First-principles data

Q: What does r2SCAN give for Sb at the Al position in ordered In0.25Al0.75P (space group P-43m, No. 215) (atomically ordered alloy)?
A: The antimony Bader net charge at a total defect charge of +2 is 0.88 e, the antimony Bader net charge at a total defect charge of +1 is 0.82 e, the antimony Bader net charge at a total defect charge of 0 is 0.78 e and the antimony Bader net charge at a total defect charge of -1 is 0.50 e.

Q: What does r2SCAN+rVV10 give for a neutral Sb atom on N's site in clean (11-20)-oriented AlN surface (calculated in a cell of 1.07 square nanometers) (remark: charges from the smooth valence density)?
A: The Bader charge of the Sb atom (in the fifth atomic layer) is -2.08 e.